We ran MACE-MPA-0 (machine-learned potential) on Zn2Y [Fd-3m] and found that its volume is 19.0 Å³ per atom.